Task: estimate the r2SCAN+rVV10 result for a surface O atom (bonded to H and 2 Hf, and to W of the adsorbate; donating an H bond to O; 0.5 Å below the adsorbate-free surface's top heavy atom) beside the adsorbed product of the step W(CO)6 → W(CO)5* + CO on hydroxylated monoclinic HfO2(-111) surface (2.3 terminal OH/nm², 2.3 bridging OH/nm²) (adsorbed at a surface density of 0.76 × 10¹⁴ per cm²) (remark: the product may have lower forms).
Answer: O–H bond length 1.02 Å, length of the shortest oxygen–hafnium bond 2.25 Å, O-Hf bond length (max) 2.27 Å, bond length between surface O and adsorbate W 2.32 Å and H-to-acceptor separation in the H bond donated to oxygen 1.58 Å

Task: estimate the r2SCAN+rVV10 result for a surface O atom (bonded to H and Si, and to W of the adsorbate; 0.1 Å above the adsorbate-free surface's top heavy atom) beside the adsorbed product of the step W(CO)6 → W(CO)5* + CO on SiO2(101) (α-cristobalite, single SiOH: 4.9 nm⁻²) (adsorbed at a surface density of 0.61 × 10¹⁴ per cm²) (remark: the product may have lower forms).
Answer: O–H bond length 0.97 Å, O–Si bond length 1.65 Å and bond length between surface O and adsorbate W 2.31 Å